Compound & Case & Theory & Remark & Result \\
\hline
vitreous TiSi₂O₆ & one CO molecule, at one cell's bottleneck, in a ring of 2 Ti, 4 Si and 6 O atoms, centred 1.91 Å from the nearest atom of the undisturbed glass, closest contact O to O 2.55 Å & PBE0-D3(BJ) on r²SCAN+rVV10 geometries & not checked against measurements; a learned potential made the glass; counted from a lower form of the glass & barrier to diffusion (highest point of the easiest path through the glass, relative to the lowest site) 1.26 eV \\
vitreous WO₃ & one H2 molecule & r²SCAN+rVV10 & not checked against measurements; a learned potential made the glass; its cells are open ones, with large voids; in some cells a lower path may be missing, or a structure isn't fully relaxed, or the top is approximate, as no saddle converged & barrier to diffusion (highest point of the easiest path through the glass, relative to the lowest site, median over 3 cells) 0.08 eV; barrier to diffusion with zero-point energy (highest point of the easiest path through the glass, relative to the lowest site, median over 3 cells) 0.04 eV \\
vitreous Hf₂Si₂O₅N₂ & one He atom, at one cell's bottleneck, in a ring of 2 Hf, 2 Si, 2 N and 2 O atoms, centred 1.84 Å from the nearest atom of the undisturbed glass, closest contact He to O 2.06 Å & r²SCAN on r²SCAN+rVV10 geometries & not checked against measurements; a learned potential made the glass; a structure isn't fully relaxed & barrier to diffusion (highest point of the easiest path through the glass, relative to the lowest site) 1.58 eV \\
amorphous LaAlO3 & one He atom, at one cell's bottleneck, in a ring of 3 Al, 1 La and 4 O atoms, centred 2.04 Å from the nearest atom of the undisturbed glass, closest contact He to O 2.20 Å & rev-vdW-DF2 on r²SCAN+rVV10 geometries & not checked against measurements; a learned potential made the glass; a lower site may be missing & barrier to diffusion (highest point of the easiest path through the glass, relative to the lowest site) 0.88 eV \\